Simulation summary

DFT-LDA run on Rh5NiS8 in I-4m2, no. 119, neutral vacant Rh site (4-fold site), 28 atoms per supercell, pure elements as reference (remark: doubtful: it includes the strain energy of another functional's geometry) finished: E_form = 1.7 eV
vdW-DF3-opt1 run on AuGa in P63/mmc finished: mean density of states in a window of roughly ±0.2 eV centred on EF = 0.342 states/eV per atom, mean magnitude of the group velocity on the Fermi surface = 10.41 10⁵ m/s
AM05 run on Ni8AgCu4Sn3 in Pmmm, no. 47 finished: mean density of states in a window of roughly ±0.4 eV centred on EF = 0.482 states/eV per atom
DFT-LDA run on YSc7 in Fm-3m, no. 225, La-on-Y substitution, 1-in-4 replacement (remark: doubtful: it includes the strain energy of another functional's geometry) finished: substitution energy E_sub = 0.0 eV